DFT results

Cd3Zn3Se5Te (P3m1) by GW (G0W0@HSE06) -> calculated smallest direct gap 1.763 eV